Within HSE06 on r²SCAN geometries, Ga_B at the (111) intrinsic stacking fault in BN (F$\bar{4}$3m, no. 216) (charge state 0) (remark: not checked against measurements) is found to have a ΔE$_{seg}$ (site adjacent to the fault plane, nearest position, negative = segregation favored) of -0.306 eV.